DFT results

At the r2SCAN meta-GGA level, C4 Fe16 Si1 (space group C2/m) shows a Fermi-level density of states of 0.51 per eV per atom.
According to r2SCAN meta-GGA, Cr3GaN (space group P-4m2) has a Fermi-level density of states of 0.48 per eV per atom.
At the r2SCAN meta-GGA level, Hf1 Zn3 (space group Cmcm) shows a Fermi-level density of states of 0.34 per eV per atom.
According to r2SCAN meta-GGA, Bi2 Pd5 (space group Cccm) has a Fermi-level density of states of 0.49 per eV per atom.
At the r2SCAN meta-GGA level, Au1 La2 Pd3 Si4 (space group P$\bar{4}$m2) shows a Fermi-level density of states of 0.40 per eV per atom.
At the r2SCAN meta-GGA level, O6 Ru2 Zn1 (space group P321) shows a Fermi-level density of states of 0.10 per eV per atom.
According to r2SCAN meta-GGA, As1 Bi1 Ti2 Zr2 (space group I4mm) has a Fermi-level density of states of 0.57 per eV per atom.
According to r²SCAN+rVV10, Au3 Mg1 Sb4 Sr2 (space group P$\bar{4}$m2) has a Fermi-level density of states of 0.14 per eV per atom.